Computed values

a-InGaZnO4 (low density, 5.24 g/cc), Zn atom (bonded to 4 O at 1.88 to 2.00 Å), pristine structure from quench run 1 / LAK on r2SCAN geometries (remark: such values missed their lab check; a learned potential made the glass) / ⁶⁷Zn NQCC (C_Q) -16.3 MHz
amorphous oxide with a metal composition of In:Ga:Zn = 5:1:6, Zn atom (bonded to 4 O; 3.79 Å from the defect) at interstitial H (charge -1; as a hydroxyl; nearest metals In at 2.6 Å, In at 2.7 Å, In at 2.7 Å, Zn at 2.8 Å and Ga at 2.9 Å) / HSE06 on r2SCAN geometries (remark: such values missed their lab check; a learned potential made the glass; metals trap two of the electrons, and in HSE06 such forms are almost never as stable as charge +1; includes a lasting rearrangement of the glass; the sign means little, as η is near 1) / ⁶⁷Zn NQCC (C_Q) -15.2 MHz
amorphous In-Zn oxide (In:Zn = 1:1), Zn atom (bonded to 4 O; 3.21 Å from the defect) at interstitial H (charge -1; as H on metal; nearest metals Zn at 1.6 Å, Zn at 1.8 Å, In at 2.6 Å, In at 2.8 Å and Zn at 3.2 Å) / LAK on r2SCAN geometries (remark: such values missed their lab check; a learned potential made the glass; usually not the lowest form at this charge; includes a lasting rearrangement of the glass) / ⁶⁷Zn NQCC (C_Q) 31.4 MHz
amorphous In-Zn oxide (In:Zn = 1:5), Zn atom (bonded to 4 O at 1.93 to 2.13 Å), defect-free, quenched sample 1 / DFT (r2SCAN) (remark: such values missed their lab check; a learned potential made the glass) / ⁶⁷Zn NQCC (C_Q) -20.7 MHz / quadrupole asymmetry parameter η 0.59